DFT results

SCAN run on cubic Y3ScRh4Te4 (space group P-43m, cubic) (remark: doubtful: it includes the strain energy of another functional's geometry) finished: energy relative to the composition-weighted average of ScRhTe and YRhTe in their F-43m forms = 8.183 meV per atom